DFT results

r2SCAN+rVV10 gives monoclinic Ac1 Bi2 Rb3 S6 in C2/m a Bi–S nearest-neighbor distance of 2.86 Å, an Ac–S nearest-neighbor distance of 2.98 Å and a Rb–S nearest-neighbor distance of 3.27 Å. DFT-r2SCAN gives HfIr3Al2 in P4/mmm an Ir–Al nearest-neighbor distance of 2.59 Å and a Hf–Ir nearest-neighbor distance of 2.85 Å. DFT-r2SCAN gives Zr3Cu3Al2 in P63/mcm a closest Al–Al contact distance of 2.60 Å and a Zr–Cu nearest-neighbor distance of 2.63 Å. DFT-r2SCAN gives LaYNi10 in Pmmm a closest Ni–Ni contact distance of 2.40 Å, an Y–Ni nearest-neighbor distance of 2.80 Å and a La–Ni nearest-neighbor distance of 2.85 Å.